Zn4Pt4Nd3 (Immm), (0 1 1) face
functional: RPBE
adsorption energy of H by RPBE: -0.22 eV
adsorption energy of CH3 by RPBE: 0.71 eV
adsorption energy of H less that of CH3 by RPBE: -0.93 eV

PbPdLa (P-62m), (11-21) face
functional: RPBE
adsorption energy of H by RPBE: -0.40 eV
adsorption energy of CO by RPBE: -0.79 eV
adsorption energy of H less that of CO by RPBE: 0.39 eV

PdGeSb (P2_1/c), (1 0 0) face
functional: RPBE
adsorption energy of H by RPBE: 0.25 eV

Pd5Se4 (P21/c), (10-2) surface
functional: RPBE
adsorption energy of H by RPBE: 0.10 eV
adsorption energy of S by RPBE: 0.03 eV
adsorption energy of H less that of S by RPBE: 0.07 eV

Hg2MgTe3 (Cc), (0 1 0) face
functional: RPBE
remark: relaxed again to a volume 10% larger than its try's
adsorption energy of H by RPBE: 1.12 eV

B1 HfN, (1 0 0) face
functional: RPBE
adsorption energy of H by RPBE: -0.414 eV

AlZr4Ge7 (I-4m2), (0 0 1) face, slab: large
functional: RPBE
adsorption energy of H by RPBE: 0.32 eV
adsorption energy of OH by RPBE: -0.252 eV
adsorption energy of H less that of OH by RPBE: 0.57 eV

Ga3Fe3Mn2 (Pmmm), (0 0 1) face
functional: RPBE
adsorption energy of H by RPBE: 0.07 eV
adsorption energy of N by RPBE: 0.14 eV
adsorption energy of H less that of N by RPBE: -0.06 eV

Pd8Au2Hg (C2/m), (112) surface
functional: RPBE
adsorption energy of H by RPBE: -0.53 eV
adsorption energy of S by RPBE: -1.35 eV
adsorption energy of H less that of S by RPBE: 0.82 eV

ordered Cd0.25Zn0.75S (P-43m), (1 0 0) face
functional: RPBE
adsorption energy of H by RPBE: 1.36 eV

Au3BaSi (I4mm), (1 1 2) face
functional: RPBE
adsorption energy of H by RPBE: -0.46 eV
adsorption energy of OH by RPBE: -0.91 eV
adsorption energy of H less that of OH by RPBE: 0.46 eV

InMoHf2 (P4/mmm), (0 0 1) face
functional: RPBE
adsorption energy of H by RPBE: -0.643 eV

HfYN2 (R-3m), (10-14) face
functional: RPBE
adsorption energy of H by RPBE: -0.126 eV

NiFe2B (I-4), (1 1 0) face
functional: RPBE
adsorption energy of H by RPBE: -0.472 eV

lacunar spinel Ta4GaSe8, (1 0 0) face
functional: RPBE
adsorption energy of H by RPBE: 0.32 eV

Ta2Mo3 (I4/mmm)
functional: RPBE
adsorption energy of H by RPBE: -0.724 eV
adsorption energy of CO by RPBE: -1.66 eV
adsorption energy of H less that of CO by RPBE: 0.93 eV

AgCu7 (Fm-3m), (1 1 1) face
functional: RPBE
remark: relaxed again to a volume 8% larger than its try's
adsorption energy of H by RPBE: -0.13 eV
adsorption energy of OH by RPBE: 0.29 eV
adsorption energy of H less that of OH by RPBE: -0.42 eV

full-Heusler SnMnCo2, (1 1 0) face
functional: RPBE
adsorption energy of H by RPBE: -0.691 eV

Ti4SiN2 (Cmcm), (1 3 0) face
functional: RPBE
adsorption energy of H by RPBE: -1.10 eV

ZrIrZn (Pnma), (210) surface, slab: large
functional: RPBE
adsorption energy of H by RPBE: -0.426 eV

Mo4AlS8 (F-43m), (1 1 0) face
functional: RPBE
adsorption energy of H by RPBE: -0.13 eV

GaCu4Ca2Si3 (P4mm), (0 0 1) face
functional: RPBE
adsorption energy of H by RPBE: -0.198 eV

ZrNi4P2 (P42/mnm)
functional: RPBE
adsorption energy of H by RPBE: -0.61 eV
adsorption energy of CH3 by RPBE: 0.58 eV
adsorption energy of H less that of CH3 by RPBE: -1.19 eV

BeZnSe2 (I-42d), (1 1 0) face
functional: RPBE
adsorption energy of H by RPBE: 1.71 eV